gas-phase reaction Mg(iBu)Cl → MgCl + iBu by a collision-limit estimate on r2SCAN-D4//PBE0-D3(BJ) (remark: not checked against measurements) => upper bound on log10(k∞/s⁻¹) at 200 °C -6.0, upper bound on log10(k∞/s⁻¹) at 300 °C -1.6, upper bound on log10(k∞/s⁻¹) at 400 °C 1.4
an extra Mg atom in amorphous Ru50Ta50, relaxed from the largest voids, mean over sites by r2SCAN (remark: a learned potential made the glass) => Bader charge of Mg at the saddle point of the lowest-barrier hop 1.54 e, Mg Bader volume in the transition state for the lowest-barrier migration hop 5.4 Å³, magnetic moment of Mg at the saddle point of the jump with the lowest migration barrier 0.0 Bohr magnetons, distance between Mg and the closest neighboring atom at the saddle point of the lowest-barrier jump 2.54 Å
monoclinic IGZO (P2/m, monoclinic), H interstitial neighboring a Zn-on-Ga antisite defect, ordered-cation model, ground-state structure for each q by DD-r2SCAN (remark: the supercell may bias an open shell's anisotropy; not checked against measurements) => P_min (q = +1, EF at VBM), lowest principal value of the elastic dipole tensor Pij (P > 0 for expansion) 7.5 eV, elastic dipole tensor, middle principal component, q = +1, EF at VBM, positive if the defect expands the lattice 8.6 eV, maximum eigenvalue of the elastic dipole tensor Pij for q = +1 and EF = E_VBM (positive = expansive) 15.3 eV
indium(III) antimonide, Cr interstitial, at the chemical-potential limit giving the lowest formation energy, Δμ(Cr) = 0 eV (elemental reference) by r2SCAN+rVV10 with HSE06 band edges (remark: an unsure finite-size correction; a lower state may be missing; not checked against measurements) => formation energy at the VBM for charge state +1 0.93 eV, formation energy with the Fermi level at midgap 1.11 eV
otherwise H-covered Ge(001)-2×1, reaction GeH4(g) → GeH3* + H* (dissociative adsorption; GeH3 goes to the Ge atom and H to the Sn atom) at the two atoms of one dimer (bare Ge and bare Sn), 2.56 nm² cell by r2SCAN+rVV10 (remark: this method missed its lab check on barriers) => transition-state energy relative to the adsorbed state 1.02 eV, ΔE‡ measured from the infinitely separated reactants 0.64 eV, max(Ej − Ei) over all states i and later states j of the reaction path 1.02 eV
AsH3 on the bare p(2×2)-reconstructed Si(100) surface with buckled dimers, molecularly adsorbed at 0.85 per nm² by r2SCAN+rVV10 (remark: this method missed its lab check; at best metastable, as a reacted form is lower in r2SCAN+rVV10) => adsorbate binding energy Eb (more negative = stronger binding) -1.00 eV
Zr-doped tetragonal HfO2 (P42/nmc, 25% cation substitution) with dopants sequentially filling adjacent cation planes perpendicular to the a axis of the polar phase, Hf24Zr8O64 supercell, cell shape and volume relaxed to zero stress by PBEsol (remark: not checked against measurements) => tr(ε∞)/3 5.28
W(001)/o-Hf0.5Zr0.5O2/W(001) capacitor, W atom (bonded to 1 O at 2.25 Å, 8 W at 2.60 to 3.35 Å and 1 Hf at 3.37 Å; in the electrode's outer plane that the polarization points towards) in a stack by LAK ΔSCF on r2SCAN geometries (remark: atoms' shifts narrowly missed their lab check; one small model of the interface) => XPS binding energy of W 4f7/2 with respect to the Fermi level, calibrated to a single experimental line 30.70 eV, ΔEB(W 4f) relative to the mean line inside the electrode -0.31 eV